Simulation summary

[LAK on r²SCAN geometries] amorphous-phase InGaZnO4, O atom (bonded to 1 In and 2 Ga; 2.99 Å from the defect) at an O vacancy (charge +2; the missing O was bonded to 1 Ga and 3 Zn; nearest metals Zn at 2.1 Å, Zn at 2.6 Å, Zn at 2.7 Å, Ga at 2.9 Å and In at 3.5 Å) (remark: such values missed their lab check; a learned potential made the glass): ¹⁷O quadrupolar coupling constant C_Q = 5.55 MHz